DFT results

Calculations on a (112) slab of orthorhombic YNiGa2 (space group Cmcm, No. 63) (non-spin-polarized) with r2SCAN yield a vacuum work function of 3.9 eV.
Calculations on a (100) slab of tetragonal La2CoO4 (space group P42/ncm, No. 138) with r2SCAN yield an E_surf of 1.0 J m-2.